Calculated properties

crystal; space group; functional; remark; formation energy from the elements [eV atom⁻¹]
tetragonal Hf2TiGe2; P4/mbm, No. 127; HSE06; -; -0.8
MgTaRu2; Fm-3m; PBEsol; -; -0.3
tetragonal Ir8Li3HgGe4; I4/mmm, No. 139; r²SCAN+SOC; -; -0.1
monoclinic Ni4Au2Ag3; C2/m, No. 12; PET-OMat-S (machine-learned potential); -; 0.2
Pd3Pt3Si8; P2/m; r²SCAN+rVV10; doubtful: it includes the strain energy of another functional's geometry; -0.4
rhombohedral Ba2LuBiO6; R-3, No. 148; PBEsol+D3(BJ); -; -2.7
hexagonal BaAg2Ga3; P6/mmm, No. 191; r²SCAN+SOC; -; -0.3
hexagonal AuBi; P6_3/mmc, No. 194; PET-OMat-S (machine-learned potential); -; 0.0